First-principles data

r2SCAN gives alpha-lithium metagallate (No. 166) a calculated density of 5.13 g cm⁻³, an energy relative to competing phases of 38 meV atom⁻¹ and a crystal binding energy relative to isolated atoms of 4.70 eV atom⁻¹. As measured, LiGaO2 (orthorhombic, class 2mm, Pna21) has a density of 4.19 g/cm³. r²SCAN+rVV10 gives BrIOTa (No. 12) a calculated density of 6.67 g cm⁻³, an energy relative to competing phases of 8 meV atom⁻¹ and a crystal binding energy relative to isolated atoms of 5.16 eV atom⁻¹. r2SCAN predicts that Lu5Pt3 (No. 193) has a calculated density of 13.74 g cm⁻³, an energy relative to competing phases of 27 meV atom⁻¹, a crystal binding energy relative to isolated atoms of 5.94 eV atom⁻¹ and an electronic density of states at the Fermi level N(E_F) of 0.77 per eV per atom. PBEsol predicts that HfSSi (No. 139) has a calculated density of 8.13 g cm⁻³ and an electronic density of states at the Fermi level N(E_F) of 0.31 per eV per atom. r²SCAN+rVV10 predicts that Br2F5SbSr (No. 2) has a calculated density of 4.19 g cm⁻³, an energy relative to competing phases of 84 meV atom⁻¹ and a crystal binding energy relative to isolated atoms of 3.84 eV atom⁻¹. r2SCAN predicts that K2Li2Th3P4 (P3m1) has a calculated density of 4.94 g cm⁻³, an energy relative to competing phases of 47 meV atom⁻¹, a crystal binding energy relative to isolated atoms of 4.44 eV atom⁻¹ and an electronic density of states at the Fermi level N(E_F) of 0.52 per eV per atom. r²SCAN+rVV10 gives Cd3P8Si6 (No. 212) a calculated density of 3.45 g cm⁻³ and a crystal binding energy relative to isolated atoms of 3.81 eV atom⁻¹. r2SCAN predicts that Pt2S3Tl (No. 164) has a calculated density of 8.56 g cm⁻³, an energy relative to competing phases of -38 meV atom⁻¹ and a crystal binding energy relative to isolated atoms of 4.27 eV atom⁻¹. r2SCAN gives Tc2BH (P63/mmc) a calculated density of 9.39 g cm⁻³, a crystal binding energy relative to isolated atoms of 5.51 eV atom⁻¹ and an electronic density of states at the Fermi level N(E_F) of 0.26 per eV per atom. PBEsol predicts that LiNi2P2 (No. 139) has a calculated density of 4.90 g cm⁻³ and an electronic density of states at the Fermi level N(E_F) of 0.49 per eV per atom. r²SCAN+rVV10 gives ClCuSTe (No. 14) a calculated density of 4.49 g cm⁻³, an energy relative to competing phases of 7 meV atom⁻¹ and a crystal binding energy relative to isolated atoms of 3.15 eV atom⁻¹. r2SCAN predicts that lutetium oxide fluoride (No. 14) has a calculated density of 8.74 g cm⁻³, an energy relative to competing phases of -21 meV atom⁻¹ and a crystal binding energy relative to isolated atoms of 6.83 eV atom⁻¹. r²SCAN+rVV10 predicts that copper zinc tin sulphide (No. 31) has a calculated density of 4.66 g cm⁻³, an energy relative to competing phases of 12 meV atom⁻¹ and a crystal binding energy relative to isolated atoms of 3.78 eV atom⁻¹. When Cu2ZnSnS4 (tetragonal) is measured, the density is 4.49 g/cm³ (directly measured). r2SCAN predicts that tetragonal spinel lithium zinc niobate has a calculated density of 4.94 g cm⁻³, an energy relative to competing phases of 0 meV atom⁻¹ and a crystal binding energy relative to isolated atoms of 5.44 eV atom⁻¹. r2SCAN gives YbNbN2 (R-3m) a calculated density of 10.30 g cm⁻³, an energy relative to competing phases of 8 meV atom⁻¹, a crystal binding energy relative to isolated atoms of 6.07 eV atom⁻¹ and an electronic density of states at the Fermi level N(E_F) of 0.53 per eV per atom. r2SCAN predicts that KPd6B2 (P-31m) has a calculated density of 6.56 g cm⁻³, an energy relative to competing phases of 164 meV atom⁻¹, a crystal binding energy relative to isolated atoms of 4.28 eV atom⁻¹ and an electronic density of states at the Fermi level N(E_F) of 0.30 per eV per atom. PBEsol predicts that AuCdNa4 (No. 97) has a calculated density of 4.15 g cm⁻³ and an electronic density of states at the Fermi level N(E_F) of 0.41 per eV per atom. r²SCAN+rVV10 gives pyrite-type Ir3Te8 (No. 148) a calculated density of 9.86 g cm⁻³, an energy relative to competing phases of 1 meV atom⁻¹, a crystal binding energy relative to isolated atoms of 4.19 eV atom⁻¹ and an electronic density of states at the Fermi level N(E_F) of 0.31 per eV per atom. r2SCAN gives Au9Y (No. 83) a calculated density of 16.76 g cm⁻³, an energy relative to competing phases of 26 meV atom⁻¹, a crystal binding energy relative to isolated atoms of 3.78 eV atom⁻¹ and an electronic density of states at the Fermi level N(E_F) of 0.30 per eV per atom. r2SCAN predicts that AsGeNb6 (No. 200) has a calculated density of 8.64 g cm⁻³, an energy relative to competing phases of 61 meV atom⁻¹, a crystal binding energy relative to isolated atoms of 6.05 eV atom⁻¹ and an electronic density of states at the Fermi level N(E_F) of 1.15 per eV per atom. r2SCAN gives TiGe2 (Cmcm) a calculated density of 6.65 g cm⁻³, an energy relative to competing phases of 39 meV atom⁻¹, a crystal binding energy relative to isolated atoms of 4.55 eV atom⁻¹ and an electronic density of states at the Fermi level N(E_F) of 0.26 per eV per atom. As measured, TiGe2 (TiSi2 type, Fddd) has a density of 6.69 g/cm³ (X-ray). r2SCAN gives SbTcZr (No. 216) a calculated density of 7.99 g cm⁻³, an energy relative to competing phases of 308 meV atom⁻¹, a crystal binding energy relative to isolated atoms of 5.07 eV atom⁻¹ and an electronic density of states at the Fermi level N(E_F) of 1.54 per eV per atom. r2SCAN predicts that H6IrPbRb (No. 160) has a calculated density of 6.01 g cm⁻³ and a crystal binding energy relative to isolated atoms of 2.95 eV atom⁻¹. r2SCAN predicts that tin niobate (No. 15) has a calculated density of 5.67 g cm⁻³, an energy relative to competing phases of -29 meV atom⁻¹ and a crystal binding energy relative to isolated atoms of 6.27 eV atom⁻¹. r²SCAN+rVV10 gives Ag3BrSe (No. 160) a calculated density of 6.57 g cm⁻³, a crystal binding energy relative to isolated atoms of 2.90 eV atom⁻¹ and an electronic density of states at the Fermi level N(E_F) of 0.016 per eV per atom. vdW-DF3-opt2 predicts that orthorhombic stannous sulfide (No. 62) has a calculated density of 5.13 g cm⁻³ and an energy relative to competing phases of -122 meV atom⁻¹. Experimentally, it has a density of 5.08 g/cm³ (orthorhombic). r2SCAN gives Ge2NbZr2 (No. 127) a calculated density of 7.55 g cm⁻³, a crystal binding energy relative to isolated atoms of 5.94 eV atom⁻¹ and an electronic density of states at the Fermi level N(E_F) of 0.358 per eV per atom. r2SCAN predicts that AcNbO4 (No. 88) has a calculated density of 6.94 g cm⁻³, an energy relative to competing phases of -105 meV atom⁻¹ and a crystal binding energy relative to isolated atoms of 6.98 eV atom⁻¹. PBEsol predicts that F6LiMg2Na (No. 146) has a calculated density of 2.93 g cm⁻³. r2SCAN gives PtSnTe (No. 29) a calculated density of 10.46 g cm⁻³, an energy relative to competing phases of -93 meV atom⁻¹ and a crystal binding energy relative to isolated atoms of 4.30 eV atom⁻¹. r2SCAN predicts that F4KOV (No. 33) has a calculated density of 2.80 g cm⁻³, an energy relative to competing phases of 18 meV atom⁻¹ and a crystal binding energy relative to isolated atoms of 4.74 eV atom⁻¹. r²SCAN+rVV10 predicts that KNa2PO4 (P-1) has a calculated density of 2.75 g cm⁻³, an energy relative to competing phases of 8 meV atom⁻¹ and a crystal binding energy relative to isolated atoms of 4.67 eV atom⁻¹.